| Crystal | System | Method | Remark | Result |
|---|---|---|---|---|
| gas-phase dissociative ionization e⁻ + [LiH]2 → LiH⁺ (as loosely held pieces) + LiH + 2 e⁻ | - | CCSD(T)//ωB97X-D3(BJ) | not checked against measurements | 0 K thermochemical limit for the reaction 9.69 eV |
| amorphous InGaZnO4 (cooled at 3 K/ps) | O atom (bonded to 1 In and 2 Ga; to 2 In and 2 Ga without the defect; 3.24 Å from the defect) at an O vacancy holding one H (charge +1; as H on metal; the missing O was bonded to 3 Ga; nearest metals Ga at 1.6 Å, Ga at 2.1 Å, Ga at 2.7 Å, Ga at 2.8 Å and In at 3.3 Å) | LAK on r²SCAN geometries | such values missed their lab check; a learned potential made the glass; includes a lasting rearrangement of the glass | ¹⁷O quadrupole coupling constant (C_Q) 3.16 MHz |